DFT results

Cs3BrI2 in #139, -2.25% isotropic strain within the (001) plane | DFT (PBEsol) | frequency of the lowest Γ-point optical mode (negative values denote imaginary frequencies): 16.46 cm^-1 | average ε_∞: 2.876
Al2Cu in #164, -2% isotropic strain within the (0001) plane | r2SCAN meta-GGA | frequency of the lowest Γ-point optical mode (negative values denote imaginary frequencies): 155.9 cm^-1
FeB2 in Pnma | PET-OMat-S+D3(BJ) (machine-learned potential) | frequency of the lowest Γ-point optical mode (negative values denote imaginary frequencies): 222.1 cm^-1
BiSbSe3 in #5 | PET-OMAD-S (machine-learned potential) | frequency of the lowest Γ-point optical mode (negative values denote imaginary frequencies): 39.73 cm^-1
AlB2-type vanadium diboride in #191, -3% isotropic strain within the (0001) plane | MACE-MPA-0 (machine-learned potential) | frequency of the lowest Γ-point optical mode (negative values denote imaginary frequencies): 444.0 cm^-1
rock-salt CsF in Fm-3m, +3% biaxial strain in the (001) plane, other dimensions held | PBEsol+D3 | frequency of the lowest Γ-point optical mode (negative values denote imaginary frequencies): 107.5 cm^-1
alpha-cristobalite-like carbon dioxide | r2SCAN meta-GGA | frequency of the lowest Γ-point optical mode (negative values denote imaginary frequencies): 165.0 cm^-1
CdPbSSe in #160 | PET-OMat-S+D3(BJ) (machine-learned potential) | frequency of the lowest Γ-point optical mode (negative values denote imaginary frequencies): 14.29 cm^-1
PbSn4S5 in #139 | PET-OMAD-S (machine-learned potential) | frequency of the lowest Γ-point optical mode (negative values denote imaginary frequencies): 12.24 cm^-1
K3Ta2NbSe9 in #123 | MACE-MPA-0 (machine-learned potential) | frequency of the lowest Γ-point optical mode (negative values denote imaginary frequencies): -66.61 cm^-1
RuFe6 in #12 | PET-OMat-S (machine-learned potential) | frequency of the lowest Γ-point optical mode (negative values denote imaginary frequencies): 107.8 cm^-1
LiSbS2 in #166 | PET-MAD-S 1.6 (machine-learned potential) | frequency of the lowest Γ-point optical mode (negative values denote imaginary frequencies): -44.65 cm^-1
ScInAl2N4 in #82, uniaxial strain ε = -1.2% along [001] | DFT (PBEsol) | frequency of the lowest Γ-point optical mode (negative values denote imaginary frequencies): 187.6 cm^-1 | average ε_∞: 6.023 | mean long-wavelength refractive index: 2.454 | optical birefringence (extraordinary minus ordinary): -0.053
Sr2HfSnO6 in #87 | DFT (PBE) | frequency of the lowest Γ-point optical mode (negative values denote imaginary frequencies): -80.04 cm^-1
ZrRu3C in Pm-3m, at 6 GPa | PET-OMat-S (machine-learned potential) | frequency of the lowest Γ-point optical mode (negative values denote imaginary frequencies): 163.7 cm^-1
Heusler ZrCu2Al in Fm-3m | PET-OMat-S (machine-learned potential) | frequency of the lowest Γ-point optical mode (negative values denote imaginary frequencies): 134.4 cm^-1
Sr2HfTiO6 in #87 | MACE-MPA-0+D3(BJ) (machine-learned potential) | frequency of the lowest Γ-point optical mode (negative values denote imaginary frequencies): -37.12 cm^-1
ordered Hf0.2Zr0.8O2 in #87, +1.5% (100) biaxial strain, out-of-plane dimension fixed | SevenNet-l3i5 (machine-learned potential) | frequency of the lowest Γ-point optical mode (negative values denote imaginary frequencies): -36.10 cm^-1
hexagonal close-packed lithium metal | DFT (PBEsol) | frequency of the lowest Γ-point optical mode (negative values denote imaginary frequencies): 107.1 cm^-1
Al3Ta3N8 in P-6 | SevenNet-l3i5 (machine-learned potential) | frequency of the lowest Γ-point optical mode (negative values denote imaginary frequencies): 50.96 cm^-1
ordered In0.5Al0.5N in #166 | DFT (PBE) | frequency of the lowest Γ-point optical mode (negative values denote imaginary frequencies): 176.5 cm^-1 | average ε_∞: 7.579
ordered Hg0.5Zn0.5S in #186, +2.4% strain along [11-20], no Poisson relaxation | Stillinger-Weber (force field) | frequency of the lowest Γ-point optical mode (negative values denote imaginary frequencies): 34.01 cm^-1
LiAgO in #139 | PBE+D3 | frequency of the lowest Γ-point optical mode (negative values denote imaginary frequencies): 54.12 cm^-1
CsNbO3 in Amm2 | DFT (PBE) | frequency of the lowest Γ-point optical mode (negative values denote imaginary frequencies): 71.12 cm^-1 | average ε_∞: 3.404 | mean long-wavelength refractive index: 1.845
Zn4S2SeTe in #156 | PET-OMat-S (machine-learned potential) | frequency of the lowest Γ-point optical mode (negative values denote imaginary frequencies): 38.13 cm^-1
WMoS2Se2, atomically thin sheet, uniaxially strained by +0.8% along a shortest lattice vector | r2SCAN meta-GGA | frequency of the lowest Γ-point optical mode (negative values denote imaginary frequencies): 117.4 cm^-1
α-titanium nitride bromide in #59, uniaxial strain ε = -3% along [001] | vdW-DF-C09 | frequency of the lowest Γ-point optical mode (negative values denote imaginary frequencies): 82.79 cm^-1
pyrochlore Lu2Zr2O7 | SevenNet-0 (machine-learned potential) | frequency of the lowest Γ-point optical mode (negative values denote imaginary frequencies): -35.02 cm^-1
VS2, sheet | DFT (PBE) | frequency of the lowest Γ-point optical mode (negative values denote imaginary frequencies): 221.8 cm^-1
ordered Cd0.5Hg0.5S in #156, +0.8% isotropic strain within the (10-10) plane | PET-MAD-S 1.6 (machine-learned potential) | frequency of the lowest Γ-point optical mode (negative values denote imaginary frequencies): 30.08 cm^-1
Au2Pb in #227, +1% isotropic strain within the (001) plane | DFT (PBEsol) | frequency of the lowest Γ-point optical mode (negative values denote imaginary frequencies): -26.13 cm^-1
MgAl2O4 (magnesium aluminate) in #74, +1.2% isotropic strain within the (010) plane | rigid-ion Morse (force field) | frequency of the lowest Γ-point optical mode (negative values denote imaginary frequencies): 207.7 cm^-1